{"formula": "rhombohedral In3GaSe2S2", "sg": "R3m", "case": "point defect S_Ga^{×}, +2.4% biaxial strain in the (0001) plane of the ordered structure, 32-atom supercell", "xc": "rev-vdW-DF2", "average outward displacement of the defect's nearest neighbors [Å]": 0.166, "largest atomic shift in the host crystal [Å]": 0.526}
{"formula": "cubic Li2IrIn", "sg": "F-43m", "case": "point defect V_Ir^{×}, supercell of 32 atoms", "xc": "PBEsol", "average outward displacement of the defect's nearest neighbors [Å]": 0.020, "largest atomic shift in the host crystal [Å]": 0.088}
{"formula": "A15 V3Si", "sg": "Pm-3n", "case": "neutral Si vacancy, 32-atom cell", "xc": "r2SCAN", "average outward displacement of the defect's nearest neighbors [Å]": 0.040, "largest atomic shift in the host crystal [Å]": 0.050}
{"formula": "InFe3O6", "sg": "R3", "case": "neutral Fe-on-In antisite, 40-atom cell", "xc": "PBEsol", "average outward displacement of the defect's nearest neighbors [Å]": -0.066, "largest atomic shift in the host crystal [Å]": 0.163}
{"formula": "orthorhombic Ta2NbSi6", "sg": "C222", "case": "point defect Ta_Si^{×} (next to 3 Nb, 9 Si and 2 Ta), supercell of 36 atoms", "xc": "PBEsol", "average outward displacement of the defect's nearest neighbors [Å]": 0.018, "largest atomic shift in the host crystal [Å]": 0.108}
{"formula": "trigonal Ge5Si2C", "sg": "P3m1", "case": "point defect C_Si^{×} (next to 4 Ge), -0.5% biaxial strain in the (0001) plane of the ordered structure, 32-atom supercell", "xc": "LDA", "average outward displacement of the defect's nearest neighbors [Å]": -0.266, "largest atomic shift in the host crystal [Å]": 0.356}
{"formula": "tetragonal barium trisulfide", "sg": "P-42_1m", "case": "point defect V_Ba^{×}, supercell of 32 atoms", "xc": "PBEsol", "average outward displacement of the defect's nearest neighbors [Å]": 0.023, "largest atomic shift in the host crystal [Å]": 0.172}
{"formula": "trigonal strontium cerate", "sg": "P3m1", "case": "point defect V_Sr^{×}, -1.5% biaxial strain in the (0001) plane of the ordered structure, 45-atom supercell", "xc": "PBE", "average outward displacement of the defect's nearest neighbors [Å]": 0.101, "largest atomic shift in the host crystal [Å]": 0.226}
{"formula": "HfSiSe", "sg": "Pmmn", "case": "neutral Se-on-Hf antisite, under -1% of biaxial strain in the (100) plane, 24-atom cell", "xc": "PBEsol", "average outward displacement of the defect's nearest neighbors [Å]": 0.076, "largest atomic shift in the host crystal [Å]": 0.174}
{"formula": "cubic Li2LaAl", "sg": "Fm-3m", "case": "point defect La_Al^{×}, supercell of 32 atoms", "xc": "PBE", "average outward displacement of the defect's nearest neighbors [Å]": 0.183, "largest atomic shift in the host crystal [Å]": 0.373}
{"formula": "monoclinic SiGe", "sg": "Cm", "case": "point defect V_Ge^{×} (site 3 of 5), supercell of 30 atoms", "xc": "PBEsol", "average outward displacement of the defect's nearest neighbors [Å]": -0.364, "largest atomic shift in the host crystal [Å]": 0.478}
{"formula": "ilmenite-type NaNbO3", "sg": "R-3", "case": "neutral Nb vacancy, 40-atom cell", "xc": "PBEsol", "average outward displacement of the defect's nearest neighbors [Å]": 0.376, "largest atomic shift in the host crystal [Å]": 0.585}
{"formula": "trigonal InGa3Te2Se2", "sg": "P3m1", "case": "point defect V_Te^{×} (next to 3 Ga), supercell of 32 atoms", "xc": "PBE+D3(BJ)", "average outward displacement of the defect's nearest neighbors [Å]": -0.236, "largest atomic shift in the host crystal [Å]": 0.248}
{"formula": "orthorhombic In4PAs3", "sg": "Amm2", "case": "point defect V_In^{×} (next to 4 As), supercell of 32 atoms", "xc": "PBEsol", "average outward displacement of the defect's nearest neighbors [Å]": -0.411, "largest atomic shift in the host crystal [Å]": 0.423}
{"formula": "tetragonal NaLi3H8N4", "sg": "I-4", "case": "point defect V_Li^{×} (4-fold site), supercell of 32 atoms", "xc": "PBEsol", "average outward displacement of the defect's nearest neighbors [Å]": 0.116, "largest atomic shift in the host crystal [Å]": 0.438}
{"formula": "orthorhombic GaAl4As5", "sg": "Imm2", "case": "point defect V_As^{×} (next to 2 Al and 2 Ga), supercell of 30 atoms", "xc": "LDA", "average outward displacement of the defect's nearest neighbors [Å]": -0.275, "largest atomic shift in the host crystal [Å]": 0.312}
{"formula": "GeSi5N8", "sg": "I-4", "case": "neutral N vacancy (next to 3 Si), 28-atom cell", "xc": "PBE", "average outward displacement of the defect's nearest neighbors [Å]": -0.047, "largest atomic shift in the host crystal [Å]": 0.174}
{"formula": "Janus PtSSe", "sg": "P3m1", "case": "point defect V_S^{×}, supercell of 27 atoms", "xc": "PBE+D3(BJ)", "average outward displacement of the defect's nearest neighbors [Å]": 0.034, "largest atomic shift in the host crystal [Å]": 0.137}
{"formula": "tetragonal Ga4P2AsSb", "sg": "I-4", "case": "point defect Sb_P^{×} (site 2 of 2), supercell of 32 atoms", "xc": "PBEsol", "average outward displacement of the defect's nearest neighbors [Å]": 0.190, "largest atomic shift in the host crystal [Å]": 0.193}
{"formula": "rhombohedral GeSb2Se2Te2", "sg": "R3m", "case": "point defect Sb_Te^{×} (6-fold site), supercell of 28 atoms", "xc": "rev-vdW-DF2", "average outward displacement of the defect's nearest neighbors [Å]": -0.047, "largest atomic shift in the host crystal [Å]": 0.395}
{"formula": "tetragonal NaLiCl2", "sg": "P4/mmm", "case": "point defect V_Li^{×}, supercell of 32 atoms", "xc": "PBEsol", "average outward displacement of the defect's nearest neighbors [Å]": 0.218, "largest atomic shift in the host crystal [Å]": 0.267}
{"formula": "hexagonal boron phosphide", "sg": "P6_3/mmc", "case": "point defect V_P^{×}, supercell of 48 atoms", "xc": "r²SCAN+rVV10", "average outward displacement of the defect's nearest neighbors [Å]": -0.104, "largest atomic shift in the host crystal [Å]": 0.104}
{"formula": "tetragonal CeNi2GaAs", "sg": "I4mm", "case": "point defect V_Ce^{×}, supercell of 25 atoms", "xc": "PBEsol", "average outward displacement of the defect's nearest neighbors [Å]": 0.010, "largest atomic shift in the host crystal [Å]": 0.216}
{"formula": "β-silver telluride", "sg": "P2_1/c", "case": "point defect V_Ag^{×} (10-fold site), supercell of 24 atoms", "xc": "r2SCAN", "average outward displacement of the defect's nearest neighbors [Å]": -0.052, "largest atomic shift in the host crystal [Å]": 0.210}